{"compound": "calcium sulfide (100) (Fm-3m)/indium phosphide (100) (F-43m) stack, fit 2", "method": "r2SCAN+rVV10", "work of separation [J/m²]": 0.884, "shortest distance across [Å]": 2.92, "interface dipole [eV]": -1.28}
{"compound": "Mo5Ge3 (110) (I4/mcm)/gallium fluoride (10-14) (R-3c) stack", "method": "r2SCAN+rVV10", "remark": "this method failed a lab check: work of separation", "work of separation [J/m²]": 1.75}
{"compound": "Pm-3m LaB6(111) on Fm-3m CaF2(111)", "method": "r2SCAN+rVV10", "remark": "this method failed a lab check: work of separation", "work of separation [J/m²]": 0.522}
{"compound": "iridium oxide (100) (P42/mnm)/La3TaO7 (001) (Cmcm) stack", "method": "r2SCAN+rVV10", "remark": "this method failed a lab check: work of separation", "work of separation [J/m²]": 1.91}